[r²SCAN] PbZrO3 [Pbam], vanadium (V, which isn't a vacancy) on Pb's site, on the 4h site with 8 O neighbours at a mean 2.73 Å: m_loc(V), q = +1, PAW-sphere projection = 1.83 μB, m_loc(V), q = 0, PAW-sphere projection = 2.58 μB, m_loc(V), q = -2, PAW-sphere projection = 2.40 μB